First-principles data

delafossite CuGaO2(11-20), against: water by DD-RSH-CAM, with the vacuum from r²SCAN → IP (DD-RSH-CAM) 5.93 eV, E_vac − E_CBM (DD-RSH-CAM) 2.71 eV
BaSrHf2O6 in Imm2, (010) surface, against: Si by DD-RSH-CAM, with the vacuum from r²SCAN → IP (DD-RSH-CAM) 6.39 eV, E_vac − E_CBM (DD-RSH-CAM) -0.36 eV
tetragonal Lu2Ti2O5Se2(001) in I4/mmm, #139, against: water by DD-RSH-CAM, with the vacuum from r²SCAN → IP (DD-RSH-CAM) 6.76 eV, E_vac − E_CBM (DD-RSH-CAM) 4.91 eV